With PBEsol on HSE06 geometries, we obtain for a La–Zr defect pair (La_Al–Zr_Al) in sapphire (aluminum oxide) (q = +2, S = 1/2, approximately C1 symmetry) a combined contribution of all aluminum atoms to the net spin magnetisation of -0.01 electrons, a combined contribution of all lanthanum atoms to the net spin magnetisation of 0.04 electrons, a combined contribution of all oxygen atoms to the net spin magnetisation of 0.96 electrons and a combined contribution of all zirconium atoms to the net spin magnetisation of 0.00 electrons.

With r²SCAN on HSE06 geometries, we obtain for Sc on Ga's site next to a vacancy of Ga in wurtzite GaN (P63mc) (charge -2, spin 1/2, about C1 symmetry, nucleus: Ga with 4 N at 1.95 Å, 3.49 Å from the atom with the most spin) a ⁶⁹Ga quadrupole coupling constant of 1.98 MHz and a Voronoi atomic spin population ρ of -0.002 electrons.